MgSnYb in P31m, No. 157, V_Sn^{×} (next to 3 Mg and 6 Yb), 27-atom supercell, referenced to the pure elements | hybrid DFT (HSE06) (remark: doubtful: it includes the strain energy of another functional's geometry) | formation energy E_f 3.02 eV
CaPdZn11 in P-1, No. 2, V_Zn^{×} (site 4 of 7), 26-atom supercell, referenced to the pure elements | PET-OMAD-S (machine-learned potential) | formation energy E_f 0.87 eV
MgSc2Zn in P4/mmm, No. 123, O_i^{×}, 32-atom supercell, referenced to the pure elements | hybrid DFT (HSE06) (remark: doubtful: it includes the strain energy of another functional's geometry) | formation energy E_f -4.89 eV
Cu4InSb in F-43m, No. 216, Cu_In^{×}, 24-atom supercell, referenced to the pure elements | mBEEF (remark: doubtful) | formation energy E_f -0.11 eV
La2Pt2Y in P4/mbm, No. 127, Y_Pt^{×}, 30-atom supercell, referenced to the pure elements | DFT (PBEsol) | formation energy E_f 3.67 eV
Pd6Ga8Al in R-3, neutral Ga interstitial, 30-atom cell, from the pure elements | PET-MAD-S 1.6 (machine-learned potential) | formation energy E_f 0.96 eV
Ca2MgAu in P4/mmm, neutral Ca vacancy, 32-atom cell, from the pure elements | DFT (LDA) (remark: doubtful: it includes the strain energy of another functional's geometry) | formation energy E_f 1.81 eV
C2CuNZr4 in R-3m, No. 166, V_Cu^{×}, 32-atom supercell, referenced to the pure elements | hybrid DFT (HSE06) (remark: doubtful: it includes the strain energy of another functional's geometry) | formation energy E_f 0.80 eV
Ge5HfN8 in R-3m, No. 166, V_N^{×} (next to 4 Ge), 28-atom supercell, referenced to the pure elements | DFT (LDA) (remark: doubtful: it includes the strain energy of another functional's geometry) | formation energy E_f 2.92 eV
In2SnTi5 in I4/mmm, No. 139, V_Sn^{×}, 40-atom supercell, referenced to the pure elements | SevenNet-l3i5 (machine-learned potential) | formation energy E_f 3.43 eV
Ti3TaAl4 in C2/m, neutral H interstitial, 32-atom cell, from the pure elements | DFT (r2SCAN) | formation energy E_f 0.01 eV
Cd4Hg2Se5Te in Cm, No. 8, V_Se^{×} (site 3 of 5), 36-atom supercell, referenced to the pure elements | DFT (PBEsol) | formation energy E_f 2.04 eV
Ga7P2Sb5 in Cm, No. 8, V_Ga^{×} (site 7 of 7), 42-atom supercell, referenced to the pure elements | r2SCAN+SOC (remark: doubtful: it includes the strain energy of another functional's geometry) | formation energy E_f 3.28 eV
Zr3GeN2 in P63/mmc, neutral Ge vacancy, 36-atom cell, from the pure elements | r2SCAN+SOC (remark: doubtful: it includes the strain energy of another functional's geometry) | formation energy E_f 2.29 eV
AlHf9In2 in P4/mmm, No. 123, V_In^{×}, 24-atom supercell, referenced to the pure elements | DFT (r2SCAN) | formation energy E_f 3.77 eV
Cd4HgS6Zn in P3m1, No. 156, Li_i^{×}, 36-atom supercell, referenced to the pure elements | PBEsol+D3 (remark: doubtful: it includes the strain energy of another functional's geometry) | formation energy E_f -0.84 eV
GaSc3 in Pm-3m, No. 221, V_Ga^{×}, Sc-rich limit, 32-atom supercell | hybrid DFT (HSE06) (remark: doubtful: it includes the strain energy of another functional's geometry) | formation energy E_f 2.69 eV
TaTiW14 in Cmmm, No. 65, V_W^{×} (site 5 of 6), 32-atom supercell, referenced to the pure elements | DFT (r2SCAN) | formation energy E_f 4.71 eV
AuBiSe3Sr in P2_1/m, No. 11, V_Bi^{×}, 24-atom supercell, referenced to the pure elements | DFT (r2SCAN) (remark: doubtful: it includes the strain energy of another functional's geometry) | formation energy E_f 2.38 eV
Cu2O8Sr5 in I4/mmm, No. 139, V_Sr^{×} (site 2 of 2), 45-atom supercell, referenced to the pure elements | DFT (r2SCAN) | formation energy E_f 7.89 eV
CaNiRhSi2 in I-4m2, No. 119, V_Si^{×}, 25-atom supercell, referenced to the pure elements | DFT (r2SCAN) | formation energy E_f 2.65 eV
Si2Sn in P2/m, No. 10, V_Si^{×} (site 4 of 4), Si-rich limit, 24-atom supercell | vdW-DF3-opt1 (remark: doubtful: it includes the strain energy of another functional's geometry) | formation energy E_f 1.01 eV
Ru5Ta4Zn in P4/mmm, No. 123, H_i^{×}, 40-atom supercell, referenced to the pure elements | DFT (PBEsol) | formation energy E_f 0.28 eV
Ruddlesden-Popper Cu2F7K3, V_K^{×} (12-fold site), 24-atom supercell, referenced to the pure elements | SevenNet-0 (machine-learned potential) | formation energy E_f 4.58 eV
As3CsMg2Zn2 in Pmmm, No. 47, He_i^{×}, 32-atom supercell, referenced to the pure elements | WC (remark: doubtful: it includes the strain energy of another functional's geometry) | formation energy E_f 0.61 eV
Cd4GeO16Sn5 in P-1, No. 2, V_O^{×} (site 4 of 8), 52-atom supercell, referenced to the pure elements | MACE-MPA-0+D3(BJ) (machine-learned potential) | formation energy E_f 3.35 eV
Al3As5Ga3P in P1, No. 1, Al_i^{×}, 24-atom supercell, referenced to the pure elements | AM05 (remark: doubtful: it includes the strain energy of another functional's geometry) | formation energy E_f 2.30 eV
MgZnGa2Al2O8 in Imm2, neutral Ga-on-Al antisite, 28-atom cell, from the pure elements | DFT (PBEsol) | formation energy E_f 2.93 eV
Pt3NiCuAl7 in Amm2, neutral Ni-on-Pt antisite (next to 7 Al and 1 Ni), 24-atom cell, from the pure elements | WC (remark: doubtful: it includes the strain energy of another functional's geometry) | formation energy E_f 1.20 eV
manganese gallate in I-4, No. 82, V_Ga^{×} (site 1 of 2), 35-atom supercell, referenced to the pure elements | r2SCAN+rVV10 | formation energy E_f 5.96 eV
Cu2GdO4 in I4_1/a, No. 88, H_i^{×}, 28-atom supercell, referenced to the pure elements | DFT (PBEsol) | formation energy E_f -0.04 eV
AsGa2In5Sb6 in P1, No. 1, As_Ga^{×} (next to 4 Sb), 28-atom supercell, referenced to the pure elements | DFT (r2SCAN) | formation energy E_f 1.56 eV